We ran PBE0-D3(BJ) on r²SCAN+rVV10 geometries on the reaction Si-O + HBr → Si-Br + H-O of one molecule with one Si-O bond in Si28B6P4O75 model of BPSG with three B and two P for every 14 Si (at one 1.63 Å bond picked as typical, with the attacked Si bonded to 4 O, and the leaving O to 2 Si at an angle of 141° to the bond) (remark: not checked against measurements; the glass is a bond-switching model) and found that its pre-reaction complex (PRC) formation energy from the free gas molecule and the empty glass host is -0.07 eV. When the reaction Ge-Ge + H2 → Ge-H + H-Ge of one molecule with one Ge-Ge bond in a-GeSe (at one 2.52 Å bond picked as typical, with the attacked Ge bonded to 4 Ge, and the leaving Ge to 2 Se and 2 Ge at angles of 85°, 114° and 120° to the bond) is calculated with r²SCAN+rVV10 (remark: not checked against measurements; a learned potential made the glass), the pre-reaction complex (PRC) formation energy from the free gas molecule and the empty glass host is 0.16 eV. When the reaction Al-O + H2 → Al-H + H-O of one molecule with one Al-O bond in a-Zr2Al2O7 (at one 1.81 Å bond picked for a low product, with the attacked Al bonded to 5 O, and the leaving O to 2 Al and 1 Zr at angles of 104° and 136° to the bond) is calculated with rev-vdW-DF2 on r²SCAN+rVV10 geometries (remark: not checked against measurements; a learned potential made the glass; the search is unsure in glasses with a metal), the pre-reaction complex (PRC) formation energy from the free gas molecule and the empty glass host is 1.02 eV.